{"formula": "scheelite VLuO4", "xc": "DFT (r2SCAN)", "calculated density [g/cm^3]": 7.09, "energy relative to competing phases [meV/atom]": 21, "cohesive energy [eV per atom]": 6.62, "observed": "VLuO4 (zircon type, I41/amd): density = 6.23 g/cm³"}
{"formula": "beta-SnSe", "xc": "optB86b-vdW", "calculated density [g/cm^3]": 6.18, "energy relative to competing phases [meV/atom]": -82, "observed": "SnSe (Pnma): density = 6.13 g/cm³"}
{"formula": "hexagonal W4Al3N8", "sg": "P63/mmc", "xc": "DFT (r2SCAN)", "calculated density [g/cm^3]": 10.73, "energy relative to competing phases [meV/atom]": 95, "cohesive energy [eV per atom]": 6.27, "electronic density of states at the Fermi level N(EF) [per eV per atom]": 0.16}
{"formula": "RbScTe2", "sg": "R-3m", "xc": "r2SCAN+rVV10", "calculated density [g/cm^3]": 4.76, "energy relative to competing phases [meV/atom]": -58, "cohesive energy [eV per atom]": 3.99}
{"formula": "orthorhombic Sc3Si2S", "sg": "Pmma", "xc": "DFT (r2SCAN)", "calculated density [g/cm^3]": 3.17, "energy relative to competing phases [meV/atom]": 205, "cohesive energy [eV per atom]": 5.15, "electronic density of states at the Fermi level N(EF) [per eV per atom]": 0.46}
{"formula": "monoclinic Ti3GeSiN6", "sg": "P21/m", "xc": "DFT (r2SCAN)", "calculated density [g/cm^3]": 4.78, "energy relative to competing phases [meV/atom]": 56, "cohesive energy [eV per atom]": 6.00, "electronic density of states at the Fermi level N(EF) [per eV per atom]": 0.24}
{"formula": "orthorhombic CdSiN2", "sg": "Pna21", "xc": "DFT (r2SCAN)", "calculated density [g/cm^3]": 5.90, "energy relative to competing phases [meV/atom]": 17, "cohesive energy [eV per atom]": 4.56}
{"formula": "Fe3C", "sg": "P6322", "xc": "OFR2", "calculated density [g/cm^3]": 7.53, "electronic density of states at the Fermi level N(EF) [per eV per atom]": 0.62, "observed": "Fe3C (cohenite, Pnma): density = 7.68 g/cm³ (calculated from X-ray cell)"}
{"formula": "LaNi8P2", "sg": "C2/m", "xc": "DFT (r2SCAN)", "calculated density [g/cm^3]": 8.10, "energy relative to competing phases [meV/atom]": 32, "cohesive energy [eV per atom]": 4.84, "electronic density of states at the Fermi level N(EF) [per eV per atom]": 0.59}
{"formula": "triclinic As4S29", "sg": "P1", "xc": "r2SCAN+D4", "calculated density [g/cm^3]": 2.26, "energy relative to competing phases [meV/atom]": 24}
{"formula": "triclinic Al4Si2C5", "sg": "P1", "xc": "DFT (r2SCAN)", "calculated density [g/cm^3]": 3.08, "cohesive energy [eV per atom]": 5.83}
{"formula": "YTiNb26V26C54", "sg": "P-3m1", "xc": "DFT (PBEsol)", "calculated density [g/cm^3]": 6.97, "energy relative to competing phases [meV/atom]": 97, "electronic density of states at the Fermi level N(EF) [per eV per atom]": 0.46}